DFT results

At the transition-state theory on ωB97M-V//r²SCAN+rVV10 level, the reaction [C6H5S]* + HfCp(NMe2)3 → NMe2* + [C6H5S]Hf(C5H5)(NMe2)2 (HfCp(NMe2)3 = (cyclopentadienyl)tris(dimethylamido)hafnium) at a full inhibitor layer of benzenethiol (bound by PhSH + NH2* → C6H5S* + NH3; 3.4 per nm²), less one molecule per cell, on amorphous Si3N4 with 4.3 NH2 and 4.3 NH per nm² (1.16 nm² cell, gas at 10 Pa) (remark: not checked against measurements; from a constrained structure, not a true saddle; its edge-sharing tetrahedra may be unusually reactive; one patch of a glass that a learned potential made; the slab has a lower form; with estimated vibrations) shows a base-10 logarithm of the unimolecular rate constant from the adsorbed state in s⁻¹ at 250 °C of -29.2.
According to transition-state theory on optB88-vdW//r²SCAN+rVV10, the reaction [C5H7O2]* + AlMe2(OiPr) → Me* + [C5H7O2]AlMe(OiPr)* (AlMe2(OiPr) = isopropoxodimethylaluminium) at a full inhibitor layer of acetylacetone (enol) (bound by Hacac + OH* → C5H7O2* + H2O; 3.6 per nm²) on amorphous Al₂O₃ surface bearing 7.2 OH groups per nm² (1.11 nm² cell, gas at 10 Pa) (remark: not checked against measurements; a higher saddle may lie on the way; an unconfirmed saddle; one patch of a glass that a learned potential made; the slab has a lower form; with estimated vibrations) has a base-10 logarithm of the unimolecular rate constant from the adsorbed state in s⁻¹ at 250 °C of -9.6.